DFT results

HSE predicts that a-In-Ga-Zn-O (In:Ga:Zn = 2:3:1) containing an O_i defect (at a site where it rests at charge 0 as a peroxide ion, with O bonded to Ga at 1.93 Å, Ga at 1.96 Å, and O bonded to Ga at 2.00 Å, Ga at 2.07 Å, Fermi level at the conduction band minimum, against ½O2) (remark: a learned potential made the glass; not checked against measurements, and a related check on crystals missed; a single hole may be bound too weakly; one site in one model; includes a lasting rearrangement of the glass) has a ΔEf (charge -1) of 0.72 eV.
transition-state theory with Eckart tunneling on ωB97M-V//ωB97X-D3(BJ) gives the vapor-phase ligand metathesis of TiI4 with SiH2Cl2 giving TiHI3 and SiHCl2I (remark: not checked against measurements) a log10 rate constant (cm3 molecule-1 s-1, 100 °C, high-P limit) of -30.9, a log10 rate constant (cm3 molecule-1 s-1, 200 °C, high-P limit) of -27.5, a log10 rate constant (cm3 molecule-1 s-1, 300 °C, high-P limit) of -25.2 and a log10 rate constant (cm3 molecule-1 s-1, 400 °C, high-P limit) of -23.6.
HSE predicts that W incorporated on the Hf sublattice adjacent to a vacancy on the Hf sublattice in baddeleyite-type HfO2 (in its lowest form at each charge) (remark: not checked against measurements) has an algebraically smallest eigenvalue of Pij, the elastic dipole tensor, in the -2 charge state with EF at the valence-band edge (positive if the crystal expands) of -5.8 eV, an elastic dipole tensor, middle principal component, q = -2, EF at VBM, positive if the defect expands the lattice of -3.0 eV and a highest elastic dipole principal value for the defect with charge -2, Fermi level at the top of the valence band (expansion positive) of 7.7 eV.
r²SCAN predicts that Al at an interstitial site in Nb2N [P-31m] (remark: not checked against measurements; it pushes an atom of N off its site) has an E_sol(Al) vs. bulk Al of 4.96 eV.
HSE gives Cl on C's site in C [Fd-3m] (charge -2, spin 1/2, about Cs symmetry, nucleus: C with 4 C at 1.53 to 1.54 Å, 3.73 Å from the atom with the most spin, mean of 2 alike) an isotropic HFCC for ¹³C of 17.1 MHz, a ¹³C anisotropic hyperfine parameter b (A∥ = a + 2b) of 1.10 MHz, a local spin population from Voronoi analysis of 0.010 electrons, a local s-channel spin population (PAW-sphere projection) of 0.002 electrons and a spin-up minus spin-down p occupation in the atom's PAW sphere of 0.005 electrons.
B2GP-PLYP-D3(BJ)//ωB97X-D3(BJ) gives the gas-phase dissociation SbMe2(SMe) → SbMe(SMe) + CH3 (remark: not checked against measurements) a BDE at 0 K of 2.34 eV.
r²SCAN predicts that the [001] symmetric tilt GB Σ13(510) of fcc-Al has a r_max of interstitial sites (site centre to nearest nucleus) of 2.31 Å.
PBEsol on r²SCAN geometries predicts that W at an Mo site in a-MoN (mean over sites) (remark: not checked against measurements; a learned potential made the glass; sites were chosen for an easy hop of the host's atom) has a vacancy binding energy, Eb, with a neighbouring Mo vacancy (positive if attractive) of 0.06 eV, an Em into a neighbouring V_Mo of 1.38 eV and a vacancy-hop activation energy relative to Mo self-diffusion (migration barrier difference minus binding energy) of 0.01 eV.
ωB97M-V//ωB97X-D3(BJ) predicts that the gas-phase dissociation c-C5F8⁺ → C5F7 (SMILES F[C]1C(F)=C(F)C(F)(F)C1(F)F) + F⁺ (parent molecule: octafluorocyclopentene) (remark: not checked against measurements) has an energy of dissociation at 0 K of 11.04 eV.
r²SCAN+rVV10//rev-vdW-DF2 predicts that the reaction Ni(CH2CHCH)* → Ni* + CH2CHCH* on Al/Ni-terminated NiAl(110) precovered with 6.4 Al(CH3) per nm² (0.94 nm² cell) (remark: the same calculation in rev-vdW-DF2 missed its lab check on clean surfaces' barriers; the layer rearranges into a higher form than its reference, and a lower one may exist; an adsorbed state may be short-lived; the barrier may be far too high, as the path may not begin at the reactant's lowest pose; the saddle has no imaginary mode on a rigid slab; the barrier may be too low, as DFT didn't follow the whole path) has a forward barrier Ea,fwd, referenced to the adsorbed reactant of 1.08 eV and a reverse activation barrier from the separately adsorbed products of 1.56 eV.
r²SCAN-D4//ωB97X-D3(BJ) gives gaseous MoCl3(PMe3)2 (name: trichlorobis(trimethylphosphine)molybdenum) a doublet–quartet electronic energy gap (ED − EQ) of 0.26 eV.
ωB97X-D3(BJ) gives gaseous In(SiF2CH3)(CH3)2 an electric dipole moment of 2.42 D.
RPBE//rev-vdW-DF2 predicts that the reaction WCl6(g) + 2 SiCl4(g) + 7 H2(g) → WSi2(s) + 14 HCl(g) (remark: this method missed its lab check, putting depositions too far uphill) has a ZPE-uncorrected reaction energy (electronic energies only) of 5.33 eV, a reaction free energy ΔG(T = 200 °C, pi = 1 bar for each gas) of 2.21 eV, a reaction free energy ΔG(T = 300 °C, pi = 1 bar for each gas) of 1.56 eV and a reaction free energy ΔG(T = 400 °C, pi = 1 bar for each gas) of 0.92 eV.
DD-PBE0 predicts that N on O's site in amorphous In-Ga oxide (In:Ga = 1:1) (at an O site originally bonded to Ga at 1.83 Å, In at 2.11 Å, In at 2.16 Å) (remark: a learned potential made the glass; not checked against measurements, and a related check on crystals missed; a single hole may be bound too weakly; one site in one model) has an effective electron correlation energy (U) of 0.16 eV.
RPBE//rev-vdW-DF2 predicts that CH3C(O)CC(CH2)O/Mo(110) (remark: the same calculation in rev-vdW-DF2 missed its lab check) has a formation energy E_f with respect to gaseous CH4, H2O and H2 of 5.40 eV.
transition-state theory on HSE06-D3(BJ)//r²SCAN+rVV10 predicts that the reaction Ru(tmm)(CO)3 → Ru(tmm)(CO)2* + CO (Ru(tmm)(CO)3 = tricarbonyl(trimethylenemethane)ruthenium) on β-Si3N4(0001) surface with OH and NH densities of 6.0 and 6.0 nm⁻², respectively (1.50 nm² cell, gas at 10 Pa) (remark: r2SCAN+rVV10 missed its lab check on sticking probabilities; the slab has a lower form; with estimated vibrations) has an Ea(from adsorbed state, 250 °C) in the Arrhenius rate law of 1.75 eV, a log10 of the surface reaction rate constant relative to the adsorbed state, k in s⁻¹, T = 250 °C of -3.6, a log10 of the reverse rate constant in s⁻¹ at 250 °C of 7.1 and a log10 of the reactive sticking probability at 250 °C of -15.8.